Calculated properties

Within r2SCAN meta-GGA, the tetragonal Na$_2$MgGeO$_4$ (112) surface (I$\bar{4}$) is found to have a specific surface energy of 1.16 J/m2.
Within r2SCAN meta-GGA, orthorhombic BaNiSi$_2$ (Cmcm) is found to have a volume of 20.1 Å³/atom.
the orthorhombic NiGeSb (010) surface (Pbca) was studied in RPBE, where its RPBE adsorption energy of H equals 0.30 eV, its *OH adsorption energy ΔE from RPBE equals 0.08 eV and its H adsorption energy minus OH adsorption energy (RPBE) equals 0.22 eV.
tetragonal MgTi$_3$N$_4$ (I4/mmm) was studied in r2SCAN meta-GGA, where its ρ$_{calc}$ equals 4.90 g/cm^3, its signed distance to the hull of all other phases (positive above) equals 1 meV per atom, its cohesion energy equals 6.13 eV per atom and its electronic DOS g(E$_F$) equals 0.31 per eV per atom.
Within a learned potential, on slabs that it relaxed and DFT didn't, orthorhombic Ho$_2$Ni$_2$In (Cmmm) is found to have an area-weighted surface energy of the Wulff shape (MLIP-relaxed slabs, no DFT relaxation) of 1.47 J/m2, a Wulff area fraction of the main facet family from slabs relaxed with a machine-learning potential but not with DFT of 33.5 %, a Wulff shape flatness (MLIP-relaxed slabs, no DFT relaxation) of 1.03, an equilibrium morphology elongation (slabs optimised with an ML potential, not with DFT) of 1.02 and a Wulff shape sphericity (MLIP-relaxed slabs, no DFT relaxation) of 0.96.
B82-Zr$_2$Al (P6$_3$/mmc) was studied in DFT (PBEsol), where its net magnetic moment μ equals 0.00 Bohr magnetons per atom.
the orthorhombic YNiAl$_2$ (010) surface (Cmcm) (spin-paired calculation) was studied in DFT (PBEsol), where its E$_{vac}$ − E$_F$ equals 2.82 eV.
Within r2SCAN meta-GGA, the (110) surface of TiGaAl2 (I4/mmm) is found to have a specific surface energy of 1.78 J/m2.
Within optB86b-vdW, orthorhombic SiTe (Cmc2$_1$) is found to have a net magnetic moment μ of 0.00 Bohr magnetons per atom.
Within RPBE, the orthorhombic Rh$_3$Cd$_2$Sn (010) surface (Cmmm) is found to have a RPBE adsorption energy of O of 1.38 eV, a *CO adsorption energy ΔE from RPBE of -1.65 eV and an O adsorption energy minus CO adsorption energy (RPBE) of 3.023 eV.
Within r2SCAN meta-GGA, the orthorhombic KHo$_2$CuSe$_4$ (001) surface (Cmcm) is found to have a specific surface energy of 0.47 J/m2.
the Mo$_2$Ni$_3$Si Laves phase (11$\bar{2}$0) surface was studied in r2SCAN meta-GGA, where its specific surface energy equals 2.84 J/m2.